According to LDA, tetragonal Sn$_{14}$SiC in #121 (remark: doubtful: it includes the strain energy of another functional's geometry) has a mixing enthalpy with respect to P$\bar{4}$m2 Sn$_7$Si and P$\bar{4}$m2 Sn$_7$C of -21.27 meV atom⁻¹.